compound & symmetry & system & method & remark & result \\
\hline
glassy TiO$_{2}$ & - & reaction Ti-O + HF → Ti-F + H-O of one molecule with one Ti-O bond, at one 1.78 Å bond picked for a low transition state, with the attacked Ti bonded to 5 O, and the leaving O to 2 Ti at an angle of 131° to the bond, at the transition state & r²SCAN+rVV10 & a learned potential made the glass; other bonds change too; the attacked bond doesn't fully break & Bader charge of the attacked Ti 2.31 e; Bader charge of the leaving O -1.17 e; Bader charge of the molecule's F -0.77 e; Bader charge of the transferred H 0.69 e \\
gallium arsenide (GaAs) & F$\bar{4}$3m, no. 216 & under a constant hydrostatic pressure of 4 GPa, in shear on (111) along [11-2], other stresses relaxed, stress and strain counted from the hydrostatic state & r²SCAN & - & distance between the Ga-As neighbours that the load stretches most (at 0% shear strain) 2.415 Å; distance between the Ga-As neighbours that the load stretches most (at 1.4% shear strain) 2.418 Å; distance between the Ga-As neighbours that the load stretches most (at 3.5% shear strain) 2.422 Å; distance between the Ga-As neighbours that the load stretches most (at 7% shear strain) 2.428 Å; distance between the Ga-As neighbours that the load stretches most (at 10.5% shear strain) 2.434 Å; distance between the Ga-As neighbours that the load stretches most (at 14% shear strain) 2.441 Å \\